Calculated properties

We ran LDA on CsLaSTe in R3m (remark: doubtful: it includes the strain energy of another functional's geometry) and found that its formation energy is -1.70 eV/atom. When Nb3W5 in Im-3m, No. 229 is calculated with PET-OMat-S (machine-learned potential), the formation energy is -0.03 eV/atom. When Pb3SiO5 in I4/mcm, No. 140 is calculated with rSCAN (remark: doubtful: it includes the strain energy of another functional's geometry), the formation energy is -1.85 eV/atom. We ran PBEsol+D3 on Hg2Zn3Se5 in R3m (remark: doubtful: it includes the strain energy of another functional's geometry) and found that its formation energy is -0.39 eV/atom. We ran PET-OMat-S (machine-learned potential) on Y2Cu2In in P4/mbm, No. 127 and found that its formation energy is -0.41 eV/atom. We ran MS1 on Mo2Co4PtGeSi4 in I4mm, No. 107 (remark: doubtful: it includes the strain energy of another functional's geometry) and found that its formation energy is -0.24 eV/atom. We ran r²SCAN on CdCoO2 in P4/mmm, No. 123 and found that its formation energy is -0.99 eV/atom. We ran PET-OMAD-S (machine-learned potential) on Sb3Al2P3As2 in R3m, No. 160 and found that its formation energy is 0.02 eV/atom. We ran r²SCAN+SOC on Al5GaAs5Se in P1, No. 1 (remark: doubtful: it includes the strain energy of another functional's geometry) and found that its formation energy is -0.32 eV/atom. When Pt2CoNi9 in P4/mmm, No. 123 is calculated with TM (remark: doubtful: it includes the strain energy of another functional's geometry), the formation energy is -0.04 eV/atom. When AsOF in P2_1, No. 4 (P1 before optimization) is calculated with HSE06+D3(BJ), the formation energy is -1.64 eV/atom. When Pt2Cu3 in I4/mmm, No. 139 is calculated with r²SCAN, the formation energy is -0.14 eV/atom.